DFT results

A carbon atom occupying a nitrogen lattice site (C$_{\mathrm{N}}$) in Sc$_{2}$AlN (space group P6$_{3}$/mmc) (12.5% C-doped) was studied in DFT-LDA, where its DOS near E$_{F}$ (about ±0.4 eV) equals 0.604 states/eV per atom.
Pt4AlGa (space group Pmc21) was studied in AM05, where its DOS near E$_{F}$ (about ±0.4 eV) equals 0.409 states/eV per atom.
A germanium atom occupying a tin lattice site (Ge$_{\mathrm{Sn}}$) (8-fold site) in Sr$_{2}$AgSn$_{5}$ (space group I4mm) (1 of 20 replaced) was studied in r2SCAN meta-GGA, where its DOS near E$_{F}$ (about ±0.4 eV) equals 0.374 states/eV per atom.
Sn$_{3}$Ge$_{5}$Si$_{4}$ (space group Pm) was studied in HSE06 hybrid DFT, where its DOS near E$_{F}$ (about ±0.4 eV) equals 0.022 states/eV per atom, its VRH shear modulus G equals 48.50 GPa, its VRH Young's modulus equals 118.0 GPa, its Poisson's ratio ν$_{H}$ in the Hill approximation equals 0.217 and its Vickers hardness H$_{V}$ from an empirical formula equals 7.324 GPa.
A barium atom occupying a lanthanum lattice site (Ba$_{\mathrm{La}}$) in La$_{2}$Au$_{3}$GaAl$_{4}$ (space group C222) (1 of 6 replaced) was studied in r2SCAN+SOC, where its DOS near E$_{F}$ (about ±0.4 eV) equals 0.433 states/eV per atom.
Within HSE06 hybrid DFT, a germanium atom occupying an indium lattice site (Ge$_{\mathrm{In}}$) in SrAu$_{2}$In (space group R$\bar{3}$m) (1 of 8 replaced) is found to have a DOS near E$_{F}$ (about ±0.4 eV) of 0.393 states/eV per atom.
Within DFT (PBEsol), neutral antisite indium on the calcium sublattice (In$_{\mathrm{Ca}}$) in Ca$_{3}$Pd$_{2}$In$_{3}$Ge (space group P31m) (27 atoms per supercell) is found to have a DOS near E$_{F}$ (about ±0.4 eV) of 0.392 states/eV per atom.
Within rev-vdW-DF2, ordered Zr$_{3}$Ga$_{0.5}$Al$_{0.5}$ (space group P$\bar{6}$m2) is found to have a DOS near E$_{F}$ (about ±0.4 eV) of 0.879 states/eV per atom.
A neutral gold-site vacancy (V$_{\mathrm{Au}}$) (next to 12 Au) in Au$_{4}$Ag (space group I4/mmm) (25 atoms per supercell) was studied in DFT-LDA, where its DOS near E$_{F}$ (about ±0.4 eV) equals 0.264 states/eV per atom.
Ta substituting for Ti (site 2 of 2) in CaTi3Bi4 (space group Fmmm) (1 in 12) was studied in DFT (PBEsol), where its DOS near E$_{F}$ (about ±0.4 eV) equals 0.504 states/eV per atom.
A neutral Rh vacancy in IrRh3Cu3 (space group P63/m) (28-atom cell) was studied in r2SCAN meta-GGA, where its DOS near E$_{F}$ (about ±0.4 eV) equals 0.995 states/eV per atom.
Zr$_{3}$Ir$_{2}$PdAl$_{3}$ (space group P$\bar{6}$2m) was studied in WC, where its DOS near E$_{F}$ (about ±0.4 eV) equals 0.447 states/eV per atom.
A neutral nitrogen-site vacancy (V$_{\mathrm{N}}$) in Zr$_{4}$InGeN$_{2}$ (space group P$\bar{6}$m2) (32 atoms per supercell) was studied in BEEF-vdW, where its DOS near E$_{F}$ (about ±0.4 eV) equals 0.517 states/eV per atom.
Within BEEF-vdW, a neutral selenium-site vacancy (V$_{\mathrm{Se}}$) (site 2 of 2) in Sc$_{6}$SiAs$_{2}$Se$_{3}$ (space group C2/m) (36 atoms per supercell) is found to have a DOS near E$_{F}$ (about ±0.4 eV) of 0.386 states/eV per atom.
A rhodium atom occupying a platinum lattice site (Rh$_{\mathrm{Pt}}$) in A15 Nb$_{3}$Pt (space group Pm$\bar{3}$n) (1 of 8 replaced) was studied in r2SCAN meta-GGA, where its DOS near E$_{F}$ (about ±0.4 eV) equals 1.038 states/eV per atom.
Within HSE06 hybrid DFT, CaCu$_{4}$In$_{8}$ (space group C2/m) is found to have a DOS near E$_{F}$ (about ±0.4 eV) of 0.279 states/eV per atom.
Within rMS-RPBEl, a neutral sulfur-site vacancy (V$_{\mathrm{S}}$) (site 1 of 4) in Zr$_{2}$NbMoS$_{8}$ (space group Imm2) (24 atoms per supercell) is found to have a DOS near E$_{F}$ (about ±0.4 eV) of 0.433 states/eV per atom.
The neutral zirconium self-interstitial (Zr$_{\mathrm{i}}$) in Zr$_{5}$In$_{3}$ (space group P6$_{3}$/mcm) (32 atoms per supercell) was studied in r2SCAN+SOC, where its DOS near E$_{F}$ (about ±0.4 eV) equals 0.938 states/eV per atom.
Pd$_{9}$Sn$_{2}$Bi (space group P4/mmm) was studied in HSE06 hybrid DFT, where its DOS near E$_{F}$ (about ±0.4 eV) equals 0.268 states/eV per atom.
Within r2SCAN+rVV10, a rhenium atom occupying a scandium lattice site (Re$_{\mathrm{Sc}}$) in Sc$_{2}$C (space group P$\bar{3}$m1) (1 of 18 replaced) is found to have a DOS near E$_{F}$ (about ±0.4 eV) of 0.768 states/eV per atom.
Neutral antisite palladium on the zinc sublattice (Pd$_{\mathrm{Zn}}$) in ZrPd$_{6}$Zn (space group P4/mmm) (32 atoms per supercell) was studied in r2SCAN-L, where its DOS near E$_{F}$ (about ±0.4 eV) equals 0.660 states/eV per atom.
A neutral Ir vacancy (site 3 of 3) in MgMo4Ir5 (space group P4/mmm) (40-atom cell) was studied in DFT (PBEsol), where its DOS near E$_{F}$ (about ±0.4 eV) equals 0.676 states/eV per atom.
Within DFT (PBEsol), Ta substituting for Zr (site 1 of 2) in MgZr6Sn (space group P-6m2) (1 in 18) is found to have a DOS near E$_{F}$ (about ±0.4 eV) of 0.861 states/eV per atom.
Within r2SCAN meta-GGA, a phosphorus atom occupying a tellurium lattice site (P$_{\mathrm{Te}}$) (site 2 of 5) in La$_{4}$SbTe$_{7}$ (space group P$\bar{4}$m2) (1 of 14 replaced) is found to have a DOS near E$_{F}$ (about ±0.4 eV) of 0.183 states/eV per atom.